Compound, Space group, Method, Heat of formation [eV per atom]
IrPdCoO6, P-31c, r²SCAN+U, -0.8
ZnRh2Zr, Fm-3m, r²SCAN, -0.8
PbSb4S7, P2_1/m, r²SCAN+rVV10, -0.4
MgTiZn, P4/nmm, r²SCAN, -0.1
Ni2TaTe2Se, P2_1/m, r²SCAN+rVV10, -0.5
Al3PdMg3Si2, P-62m, r²SCAN, -0.3
Mn3I7Br, P3m1, r²SCAN+U+rVV10, -0.7
AgPdLa6, I4/mmm, r²SCAN, -0.2
Sn2Pr, Cmmm, r²SCAN, -0.7
Au2IrBa8, C2/m, r²SCAN, -0.4
In2Ni9Dy, P4/mbm, r²SCAN, -0.2
Ta2LaBa3O9, P-3m1, r²SCAN, -3.3